crystal, space group, case, method, remark, result
"Si(100)-(2×1), with one Br on each dimer atom", -, 1.18 nm² cell, HSE06//r2SCAN+rVV10, -, "highest occupied state of the slab's upper half relative to the vacuum level -6.23 eV; lowest unoccupied eigenvalue of the upper half of the slab, aligned to the vacuum level -4.54 eV"
tetragonal strontium titanate, -, "substitutional Re impurity at the Ti site, charge 0, spin 3/2, about C4h symmetry, nucleus: O with 1 Ti at 1.93 Å, 1 Re at 1.99 Å and 4 Sr at 2.78 to 2.80 Å, 1.99 Å from the atom with the most spin, mean of 6 alike", r2SCAN on HSE06 geometries, some of the distortion may be the host's own, ¹⁷O quadrupolar coupling constant CQ -2.55 MHz; local spin population from Voronoi analysis 0.095 electrons
"p(2×1)-O/Mo(110) (0.5 ML, threefold hollow)", -, "surface Mo atom (bonded to 2 O and 10 Mo, and to C of the adsorbate; 1.0 Å below the adsorbate-free surface's top heavy atom) beside reacted Hf(MeCp)2Me(OMe) (split into C13H17HfO (on Mo and O) and CH3 (on Mo)), at a coverage of 0.55/nm²", PBEsol ΔSCF on r2SCAN+rVV10 geometries, "its lab check passed, but had no case like this; other products may be lower", "Mo 3d5/2 BE (vs. EF, one-point calibration to experiment) 228.34 eV; molybdenum 3d5/2 core-electron binding energy shift (ΔCEBE) from the same level in the substrate 0.44 eV"
reaction Ir(CH2CHCH2)(CH2CCH2)* → Ir(CH2CHCH2)* + CH2CCH2* on Si-terminated IrSi(011) (axes b < a < c) precovered with 15.3 Si per nm², -, slab cell with a surface area of 1.57 nm², optB88-vdW//rev-vdW-DF2, the same calculation in rev-vdW-DF2 missed its lab check on clean surfaces' barriers; the surface itself rearranges; the saddle has no imaginary mode on a rigid slab; the layer is metastable; the saddle is mainly another motion than the bond's breaking, barrier height from the adsorbed reactant to the transition state 1.06 eV
amorphous oxide of In and Ga in the atomic ratio 1:5, -, "O atom (bonded to 1 In and 2 Ga; 2.99 Å from the defect) at an O vacancy holding one H (charge +1; as H on metal; the missing O was bonded to 3 Ga; nearest metals Ga at 1.9 Å, Ga at 2.2 Å, Ga at 2.5 Å, Ga at 3.4 Å and Ga at 3.4 Å)", HSE06 on r2SCAN geometries, "such values missed their lab check; a learned potential made the glass; includes a lasting rearrangement of the glass; the sign means little, as η is near 1", ¹⁷O quadrupole coupling constant (C_Q) 4.60 MHz
cubic scandium oxide, -, "vacancy–Zr defect pair (V_Sc–Zr_Sc), charge -2, on the Sc site with 6 O at 2.12 Å and the Sc site with 6 O at 2.08 to 2.16 Å, atom: O with 3 Sc at 1.97 to 2.08 Å, 2.4 Å from the defect", r2SCAN ΔSCF, such values missed their lab check, O 1s core-level shift (CLS) referenced to the ideal bulk crystal -1.19 eV; O 1s initial-state CLS vs. defect-free bulk -1.14 eV; final-state relaxation contribution to the O 1s BE shift from the perfect-lattice value -0.05 eV
amorphous SiO2 capped with amorphous Al2O3, -, O atom (bonded to 1 H at 0.98 Å and 2 Al at 1.80 to 1.81 Å; bonded to the added H; 0.5 Å into the amorphous SiO2 from the interface) at interstitial H (charge +1; 1.5 Å into the amorphous SiO2 from the interface) in a stack, PBEsol ΔSCF on HSE06 geometries, atoms' shifts narrowly missed their lab check; one small model of the interface; includes a wider rearrangement of the stack; includes this model's interface dipole, "O 1s XPS peak shift toward higher binding energy from the average position inside the amorphous Al2O3 before the defect is introduced 2.52 eV; O 1s ΔBE (initial-state part, ref. mean BE inside a-Al2O3 without the defect) 1.82 eV; core-hole relaxation contribution to the O 1s chemical shift vs. the defect-free a-Al2O3 interior average 0.70 eV"
hydroxylated monoclinic HfO2 (-111) facet with 2.3 terminal OH and 2.3 μ-OH groups per nm², -, "Si atom (bonded to 2 F, and to O and Hf of the surface) of intact adsorbed SiF2, at a coverage of 0.76/nm²", PBEsol ΔSCF on r2SCAN+rVV10 geometries, not checked against measurements, ΔBE(Si 2p3/2) vs. gas-phase SiF2 (reference Si bonded to 2 F) -3.16 eV
a-InGaZnO (In:Ga:Zn = 4:1:1), -, "O atom (neighbours Ga at 1.91 Å (which has 5 O), Ga at 2.05 Å (4 O), In at 2.10 Å (5 O), In at 2.24 Å (6 O); 2.73 Å from the defect) at an O vacancy with one H 2.0 Å away (charge 0; as H on metal; the missing O was bonded to 3 In and 1 Zn; the metals nearest to the vacant site are In at 1.9 Å, Ga at 1.9 Å, In at 2.5 Å, In at 3.0 Å and Zn at 3.0 Å)", r²SCAN, not checked against measurements; a learned potential made the glass; the structure isn't a minimum in HSE06; it may ionize in a larger cell; this form is never the stable one in HSE06, ¹⁷O a_iso -30.6 MHz; smallest-magnitude principal value of the ¹⁷O hyperfine tensor -23.3 MHz; intermediate-magnitude principal value of the ¹⁷O hyperfine tensor -23.4 MHz; principal ¹⁷O hyperfine coupling constant of largest magnitude -45.1 MHz
clean Rh(111), -, "ordered monolayer of the thiol C11H25NS (R-SH → RS* + ½ H2, R = 11-aminoundecyl), packing density 4.6 molecules/nm², 2 per supercell", r2SCAN+rVV10 on rev-vdW-DF2 geometries, not checked against measurements, energy change per molecule on reaction of the gas with the uncoated surface (negative if energy is released) -3.11 eV; bare-surface work function Φ0 5.25 eV
beta-Ga2O3, C2/m, "Gd on Ga's site, octahedral Ga site, neutral", PBEsol (partly with r2SCAN force constants) + T-matrix, not checked against measurements, "f_res,min from the phonon scattering phase shifts, sharp or broad resonance 1.8 THz"
"bare Si0.5Ge0.5(100), with buckled dimers (p(2×2))", -, "one impact of a neutral 50 eV Ar atom, incident along the normal, on a line that passes 0.68 Å from Ge 4.4 Å below the top and 1.25 Å from Si 5.8 Å below the top, slab at 0 K, depths below the host's highest atom, negative above it", r2SCAN molecular dynamics, "one trajectory, not a mean", distance from the projectile to the nearest atom at 536.8 fs 2.74 Å
"monolayer of NbOI2-type TaOClI (Cl and I on alternate bridges, with the metals paired across Cl)", -, "in a form with the metals paired across the other halogen, from a polar start, on its own relaxed lattice", GGA-PBEsol, not checked against measurements; it has no polar well, relative energy (polar phase set to zero) 57.49 meV per 8-atom cell
reaction Ni(CH2CHCH2)Cp(g) + 2 SiH3Cl(g) → NiSi(s) + CpH(g) + CH3CHCH2(g) + SiCl2(g) + 2 H2(g), -, -, rev-vdW-DF2, "this method missed its lab check, putting depositions too far uphill", reaction energy (electronic) -0.87 eV; Gibbs free energy of reaction at 200 °C and 1 bar partial pressure of each gas -2.13 eV; Gibbs free energy of reaction at 300 °C and 1 bar partial pressure of each gas -2.39 eV; Gibbs free energy of reaction at 400 °C and 1 bar partial pressure of each gas -2.65 eV
amorphous In-Zn oxide (In:Zn = 2:1), -, "O atom (bonded to 2 In and 2 Zn; 2.81 Å from the defect) at interstitial H (charge -1; as H on metal; nearest metals In at 1.9 Å, In at 1.9 Å, In at 2.5 Å, In at 3.1 Å and In at 3.4 Å)", LAK on r2SCAN geometries, such values missed their lab check; a learned potential made the glass; the structure isn't a minimum in HSE06; usually not the lowest form at this charge; includes a lasting rearrangement of the glass, ¹⁷O quadrupole coupling constant (C_Q) -2.45 MHz
α-Al2O3, R-3c, "Ca on Al's site next to N on O's site, charge +1, spin 1/2, about C1 symmetry, nucleus: Ca with 5 O at 2.09 to 2.50 Å and 1 N at 2.40 Å, part of the defect, 2.4 Å from the atom with the most spin", DD-PBE0 on HSE06 geometries, this charge is never the stable one, ⁴³Ca nuclear quadrupole coupling constant -6.01 MHz; local spin population from Voronoi analysis -0.001 electrons
wurtzite aluminum nitride, -, "substitutional Co impurity at the Al site, charge 0, spin 2, about Cs symmetry, nucleus: Al with 4 N at 1.89 to 1.90 Å, 3.11 Å from the atom with the most spin, mean of 2 alike", PBEsol on HSE06 geometries, "not a gapped ground state in this method; the sign means little, as η is near 1", ²⁷Al CQ 1.30 MHz
titanium disilicide, "Fddd, orthorhombic", "Sb in solid solution, chemical potentials bounded by the elemental phases or spontaneous vacancy formation, competing compounds not considered", r²SCAN, this method missed its lab check, "activation energy for Si-vacancy-mediated diffusion at equilibrium under Ti-rich conditions, referenced to the most stable site 2.10 eV; equilibrium Ea for Si-vacancy-assisted diffusion from the ground-state site, Si-rich 2.89 eV"
bond scission of adsorbed CHCCHCCH that gives CHCCHCC* and H* on iridium (100), -, -, r2SCAN+rVV10//rev-vdW-DF2, not checked against measurements, ΔE_rxn (species adsorbed separately) 0.17 eV
Ti substituting for W in an isolated 2H-WSe2 monolayer biaxially stretched by 2%, -, -, rev-vdW-DF2, such values missed their lab check, "double acceptor level (-1/-2) above Ev 1.47 eV; double acceptor level (-1/-2) below Ec -0.10 eV; Fermi-level position of the -1/-2 charge-state transition, with the vacuum level as zero -3.94 eV"
the reaction MoH2Cp2* → MoH2(Cp)* + (Cp)* on Si-terminated tetragonal MoSi2(112) precovered with 7.3 H per nm², -, 1.65 nm² cell, rev-vdW-DF2, "this method missed its lab check on clean surfaces' barriers; the surface itself rearranges; the layer rearranges into a higher form than its reference, and a lower one may exist; DFT didn't follow the whole path; the clean surface's value is doubtful", "ΔEa,app (covered − clean), with gas-phase reference states 1.00 eV"
HfO2 with the monoclinic P21/c structure and dual cation substitution by Y (6.25%) and Nb (6.25%), -, "epitaxially strained to the (001) plane of the polar phase at -2% biaxial strain, in its own lowest-energy orientation, single Hf28Y2Nb2O64 SQS", LDA, not checked against measurements, total energy difference with respect to the Pca2_1 ferroelectric film -31.7 meV per formula unit
bare hex-La2O3(0001), -, "ordered monolayer of the sulfonic acid C4H10O3S (R-SO3H → RSO3* + H*, R = butyl, H* on a surface anion), packing density 4.99 molecules/nm², 2 per supercell", optB88-vdW on rev-vdW-DF2 geometries, this kind of calculation missed its lab check; such changes were mostly too negative; includes a rearrangement of the surface, coating-induced vacuum level shift without band bending -0.78 eV
silicon carbide, "F-43m, cubic", "under equibiaxial tensile strain in the (110) plane, relaxed along the normal", HSE06 on r2SCAN geometries, on a coarse k-mesh that may miss the band edges, band gap at the r2SCAN maximum stress 2.00 eV